First-principles data

Crystal & Symmetry & Functional & Remark & Hole mass (harmonic mean over directions) [m_e] \\
\hline
GaAl3P2Sb2 & Cm, #8 & DFT (PBEsol) & doubtful & 0.201 \\
Pb5S2SeTe2 & Imm2 & DFT (PBEsol) & doubtful: the gap is so narrow that the bands may be inverted & 0.105 \\